Calculations on CaSc$_{3}$Rh$_{4}$ (R$\bar{3}$m, No. 166) with r2SCAN yield a formation energy of -0.87 eV/atom.

With r2SCAN+rVV10, we obtain for PdTeI$_{6}$ (C2/m, No. 12) a formation energy of -0.10 eV/atom.

With r2SCAN, we obtain for Sc$_{6}$FeSb$_{2}$ (P$\bar{6}$2m, No. 189) a formation energy of -0.61 eV/atom.

Calculations on CsPTeSe$_{3}$ (C2/m, No. 12) with r2SCAN+rVV10 yield a formation energy of -0.55 eV/atom.

With r2SCAN, we obtain for Sr$_{2}$Zn$_{2}$GeSi (P$\bar{6}$m2, No. 187) a formation energy of -0.57 eV/atom.

Calculations on Cs$_{2}$NaPbF$_{6}$ (Fm$\bar{3}$m, No. 225) with r2SCAN yield a formation energy of -2.73 eV/atom.

With r2SCAN, we obtain for Sc$_{5}$Rh$_{2}$ (C2/c, No. 15) a formation energy of -0.62 eV/atom.

With r2SCAN, we obtain for Sr2IrIn3 (P63/mmc) a formation energy of -0.50 eV/atom.

Calculations on Sr2Zn15Ga2 (R-3m) with r2SCAN yield a formation energy of -0.20 eV/atom.

With r2SCAN+rVV10, we obtain for C$_{18}$H$_{18}$O$_{4}$ (P$\bar{1}$, No. 2) a formation energy of -0.20 eV/atom.

Calculations on La(OH)Br$_{2}$ (P2$_{1}$/m, No. 11) with r2SCAN+rVV10 yield a formation energy of -2.24 eV/atom.

With r2SCAN, we obtain for La$_{2}$Zn$_{3}$Al (Fmmm, No. 69) a formation energy of -0.41 eV/atom.

Calculations on La$_{4}$Sc (I4/mmm, No. 139) with r2SCAN yield a formation energy of 0.02 eV/atom.

With r2SCAN, we obtain for Gd(HSO4)3 (P63) a formation energy of -1.69 eV/atom.

With r2SCAN+rVV10, we obtain for GdTeBr (Pmmn) a formation energy of -1.83 eV/atom.

Calculations on Rb$_{2}$NaCoH$_{6}$ (Fm$\bar{3}$m, No. 225) with r2SCAN yield a formation energy of -0.26 eV/atom.